Computed values

PET-OMat-S (machine-learned potential) gives ordered Mg0.25Cd0.5Zn0.125Hg0.125Te (Imm2) a volume per atom of 35.1 Å³ per atom.

PBE+D3(BJ) predicts that YTaSe3S3 (Pm) has a mixing energy relative to YTaS6 and YTaSe6 in the Pm structure of 18.32 meV/atom.